Computed values

| compound | space group | functional | result |
|---|---|---|---|
| LuCr4Al8 | I4/mmm | DFT (r2SCAN) | ρλ along the worst axis 61.4 ×10⁻¹⁶ Ω m² |
| Hf3Cu2Al7 | R-3m | DFT (r2SCAN) | Hf-5d N(E_F) per eV per Hf atom 0.87; Cu-3d N(E_F) per eV per Cu atom 0.093; Al-3p N(E_F) per eV per Al atom 0.11 |
| NbRhPd2 | P4/mmm | DFT (r2SCAN) | volume per atom 15.0 Å³/atom |
| CuInCl4 | I-4 | r²SCAN+rVV10 shifted to the HSE06 gap | refractive index extrapolated to infinite wavelength 1.84; ion-clamped dielectric constant 3.40; index of refraction n for 589 nm light 1.90; long-wavelength birefringence 0.036; Δn at 589 nm 0.050; Abbe number 17 |